Calculated properties

disilicon dinitride oxide (Si2N2O) [Cmc2_1, no. 36], (110) slab, 14.2 Å thick | PBE+D3(BJ) | calculated minimum vertical band gap 3.907 eV
TlBiSeTe [R3m, no. 160], (11-20) slab, 8.7 Å thick | HSEsol | calculated minimum vertical band gap 1.420 eV